Simulation summary

Compound	Symmetry	System	Method	Result
monoclinic CsHBrI	Pm	-	r²SCAN	a 5.846 Å; lattice constant b 4.988 Å; unit-cell parameter c 6.068 Å; density 3.254 g/cm^3; average nearest-neighbor distance ⟨d_NN⟩ 2.204 Å; angle between the a and c axes of the conventional cell 100.7 deg
tetragonal Ba₂Ca₂P₂O	I4/mmm	on the lattice of Ba2Ca2As2O	r²SCAN	calculated bandgap energy 1.0 eV
InAl2P3	I-4m2	-	HSE06	calculated bandgap energy 2.3 eV
cubic CaLi	Pm-3m	-	HSE06	electronic density of states near the Fermi level (within about 0.2 eV) 0.666 states/eV per atom; mean Fermi speed 7.554 10⁵ m/s
orthorhombic NbVAu₈	Cmmm	-	r2SCAN+D3(BJ)	electronic density of states near the Fermi level (within about 0.2 eV) 0.408 states/eV per atom; spin polarisation of the electronic states near the Fermi level -20.73 %; highest spin moment of any atom 1.712 μ_B
ScAgSSe	R3m	-	PBEsol	calculated bandgap energy 0.9 eV
Mg2CdSnS4	R3m	on the lattice of Mg2CdZnS4	r²SCAN	calculated direct band gap 1.907 eV
hexagonal WAl	P-6m2	on the lattice of TiAl	SG4	electronic density of states near the Fermi level (within about 0.2 eV) 0.631 states/eV per atom; mean Fermi speed 6.116 10⁵ m/s
hexagonal ScCu₂Al₃	P6/mmm	-	r²SCAN	formation energy per atom -0.4 eV/atom
rhombohedral NbCo₃Si₄	R3	-	LDA	electronic density of states near the Fermi level (within about 0.2 eV) 0.811 states/eV per atom
hexagonal Ta₂Ga	P6₃/mmc	-	PET-OMat-S (machine-learned potential)	elastic tensor component C44 30.13 GPa; ν (Hill average) 0.357; speed of sound (longitudinal, polycrystalline) 4.148 km/s; transverse sound velocity v_t of the polycrystalline aggregate 1.956 km/s; elastic Debye temperature θ_D 254.5 K
cubic Ti₆ZnSi	Pm-3	-	HSEsol	average volume per atom 15 A^3/atom